First-principles data

Formula & Case & Theory & Remark & Core-level Rh 3d5/2 binding energy (from the Fermi level, calibrated to one measured line) [eV] & Core-level Rh 3d5/2 binding-energy shift (relative to the substrate's own line) [eV] \\
\hline
uncovered (111) face of rhodium & surface Rh atom (bonded to 9 Rh, and to Ga of the adsorbate; level with the adsorbate-free surface's top heavy atom; one of 2 alike) beside reacted GaCl3 (split into ClGa (on Rh) and 2 × Cl (on Rh)), adsorbate coverage of 1.01 per nm² & RPBE ΔSCF on r2SCAN+rVV10 geometries & its lab check passed, but had no case like this; other products may be lower & 306.78 & -0.44 \\